formula  space group  system  method  remark  shortest Si-Si bond length at the dislocation core [Å]  upper limit of the silicon–silicon bond lengths at the core [Å]
Si  No. 227  Frank partial of vacancy type, Burgers vector 1/3⟨111⟩, line along ⟨110⟩, fault plane (111), core structure: 5/7 ring, with every atom fourfold, dipole array with cores 16 Å apart  r2SCAN  not checked against measurements  2.26  2.56